First-principles data

| Formula | Space group | Case | Method | Remark | Result |
|---|---|---|---|---|---|
| Sc16Ge15MoO56 | R-3m | - | r2SCAN | - | energy of formation -2.76 eV per atom |
| SrLaNi8B2 | P6/mmm | (10-11) slab, without spin polarization | r2SCAN | - | surface energy 1.69 J/m² |
| Na5V2N5 | C2/m | (31-1) slab | r2SCAN | perhaps lowered by a distortion | surface energy 0.65 J/m² |
| Mn3FeGa2 | Cm | - | r2SCAN | - | energy of formation -0.13 eV per atom |
| Sc2TcSi2 | P4/mbm | (301) slab | r2SCAN | - | work function 3.76 eV |
| BaBi2O4 | C2/m | C in an interstitial position | the study of a defect (r2SCAN+rVV10, against HSE06's band edges) | - | defect's formation energy in mid-gap, under the growth that favours it 2.68 eV; interstitial's formation energy in mid-gap, from its element 1.12 eV |
| Cs8Hg7MnH8F48 | Cm | - | r2SCAN | - | shear modulus 7 GPa; Young's modulus 19 GPa |
| strontium dialuminate | C2/c | - | r2SCAN+rVV10 | - | bulk modulus 116 GPa |